With HSE06 hybrid DFT, we obtain for a (010)-oriented surface of orthorhombic cadmium diphosphide in Pna2₁, No. 33 (terminated by P over Cd, from the bulk band edges) a CBM depth below vacuum of 3.30 eV.
With HSE06 hybrid DFT, we obtain for interstitial H in CuGaTeS in Cc a (+/−) defect level above the top of the valence band of 0.93 eV and a (+/−) defect level below the bottom of the conduction band of 0.70 eV.
With r2SCAN meta-GGA, we obtain for a (010)-oriented surface of orthorhombic SmAsS in Pnma, No. 62 (terminated by SmAsS over SmAsS) a γ_surf of 1.05 J/m^2.
With r2SCAN meta-GGA, we obtain for a (301)-oriented surface of tetragonal Co₈Zn in I4/mmm, No. 139 (terminated by Co₈Zn over Co₈Zn) an outward shift δz of outer Co atoms with respect to mid-slab of -0.08 Å and an outward shift δz of outer Zn atoms with respect to mid-slab of 0.27 Å.
Calculations on the Ge–Pd antisite pair in tetragonal CaPd₂Ge₂ in I4/mmm, No. 139 (charge: 0) with r2SCAN meta-GGA yield an energy required to interchange two atoms on nearby lattice sites of 1.20 eV.
Calculations on a pair made of a Zn substitutional on Sn and a Sb substitutional on Sn in tetragonal rutile tin dioxide with HSE06 hybrid DFT (remark: the host may rearrange around Zn_Sn(+2)) yield a binding energy of the complex (isolated defects minus complex) for E_F at the VBM of -0.22 eV.
Calculations on the (110) surface of Nd3Au3Bi4 in I-43d (ending in 2 Bi over NdAu) with r2SCAN+rVV10 yield a work function of 4.50 eV.
Calculations on a (130)-oriented surface of orthorhombic SrYCuSe₂S in Cmcm, No. 63 (terminated by Cu over SrS, from the bulk band edges) with r2SCAN meta-GGA yield a CBM depth below vacuum of 2.91 eV.